1. C$_{12}$H$_9$CdCl$_2$N$_3$ (space group P$\bar{1}$, No. 2): r2SCAN+rVV10 effective mass of holes at 15° to the a-axis 2.5 mₑ, m$_h$* at 6° from [111] 11 mₑ
2. Cl$_6$IrK (space group C2/c, No. 15): r2SCAN+rVV10 m$_h$* (∥ c) 2.2 mₑ, b-axis hole effective mass 5.6 mₑ
3. MoSe$_2$Te$_2$W (space group P3m1, No. 156): r2SCAN+rVV10 hole effective mass in the ab plane 0.56 mₑ
4. C28H22N4O2 (space group P-1): r2SCAN+rVV10 [110] hole mass 1.6 mₑ
5. 4H-BaMn$_2$O$_6$Sr: r2SCAN+U hole effective mass in the ab plane 1.7 mₑ, m$_h$* (∥ c) 2.8 mₑ
6. CrIO$_6$Rb (space group C2, No. 5): r2SCAN b-axis hole effective mass 4.8 mₑ, m*$_h$,a 12 mₑ
7. PbPdCl4 (space group I-4m2): r2SCAN+rVV10 hole effective mass in the ab plane 1.4 mₑ, m$_h$* (∥ c) 0.79 mₑ
8. KNaSe$_3$ (space group Cmc2$_1$, No. 36): r2SCAN+rVV10 m*$_h$,a 1.1 mₑ, m$_h$* (∥ c) 1.2 mₑ, b-axis hole effective mass 14 mₑ
9. OsTc2O8 (space group P-3m1): r2SCAN+rVV10 hole effective mass in the ab plane 0.40 mₑ, m$_h$* (∥ c) 3.4 mₑ
10. O$_6$Ru$_2$Yb (space group P$\bar{3}$1m, No. 162): r2SCAN hole effective mass in the ab plane 7.2 mₑ, m$_h$* (∥ c) 7.0 mₑ
11. Sr2H3Br (space group P-3m1): r2SCAN hole effective mass in the ab plane 0.27 mₑ, m$_h$* (∥ c) 4.2 mₑ
12. CaO$_6$SnTe (space group P$\bar{3}$1c, No. 163): r2SCAN hole effective mass in the ab plane 8.3 mₑ, m$_h$* (∥ c) 2.9 mₑ
13. Br$_8$CdMg$_3$ (space group R$\bar{3}$m, No. 166): r2SCAN+rVV10 hole effective mass in the ab plane 2.4 mₑ, m$_h$* (∥ c) 3.0 mₑ
14. serpentine Ge$_2$H$_4$Ni$_3$O$_9$ (space group P31m, No. 157): r2SCAN+U+rVV10 hole effective mass in the ab plane 1.9 mₑ
15. TmMoO4F (space group P21/c): r2SCAN m$_h$* at 20° from [101] 2.0 mₑ, b-axis hole effective mass 2.6 mₑ, m$_h$* at 5° from [10$\bar{1}$] 22 mₑ
16. Ca$_3$MgO$_4$ (space group Pmmm, No. 47): r2SCAN m$_h$* (∥ c) 1.3 mₑ, m*$_h$,a 1.3 mₑ, b-axis hole effective mass 2.2 mₑ
17. AcHSe (space group P6$_3$/mmc, No. 194): r2SCAN hole effective mass in the ab plane 1.4 mₑ, m$_h$* (∥ c) 1.9 mₑ
18. Cu$_3$F$_{12}$PdRb$_2$ (space group R$\bar{3}$m, No. 166): r2SCAN hole effective mass in the ab plane 38 mₑ, m$_h$* (∥ c) 6.4 mₑ
19. CsGd2CuS4 (space group Cmcm): r2SCAN+rVV10 m*$_h$,a 1.1 mₑ, m$_h$* (∥ c) 3.6 mₑ, b-axis hole effective mass 7.4 mₑ
20. Ca3TeSe2 (space group Immm): r2SCAN+rVV10 m*$_h$,a 0.25 mₑ, m$_h$* (∥ c) 0.88 mₑ, b-axis hole effective mass 1.1 mₑ
21. GdO$_3$Ru (space group Pnma, No. 62): r2SCAN m*$_h$,a 1.5 mₑ, m$_h$* (∥ c) 2.0 mₑ, b-axis hole effective mass 22 mₑ
22. BaGa$_3$O$_7$Y (space group Cmm2, No. 35): r2SCAN b-axis hole effective mass 3.6 mₑ, m*$_h$,a 15 mₑ, m$_h$* (∥ c) 30 mₑ
23. NaPdZr2F11 (space group C2/m): r2SCAN m$_h$* (∥ c) 33 mₑ, b-axis hole effective mass 41 mₑ
24. C$_{21}$H$_{15}$FO$_2$S (space group P2$_1$, No. 4): r2SCAN+rVV10 [101] hole mass 1.9 mₑ, b-axis hole effective mass 5.3 mₑ